1. Mn3CoFe4B4 (Amm2): PET-OMat-S (machine-learned potential) (remark: without LO-TO splitting) highest-frequency Γ mode without LO–TO splitting 568 cm^-1
2. Li2IrIn (I4/mmm): r²SCAN density 8.842 g/cm³, lattice parameter along the a axis 3.893 Å, average distance from the In site to its 12 nearest neighbors 2.773 Å
3. PtRu6Rh (P-6m2): PET-OMat-S (machine-learned potential) formation energy from the elements 0.03 eV/atom
4. Ir3Rh3Pt2Al8 (Fmm2), Fmm2 order with 57% unlike pairs: rev-vdW-DF2 (remark: doubtful: it includes the strain energy of another functional's geometry) formation energy from the elements -0.93 eV/atom